Calculations on KPrGeS$_4$ [P2$_1$] with r2SCAN+rVV10 yield a mean atomic volume of 25.9 A^3/atom.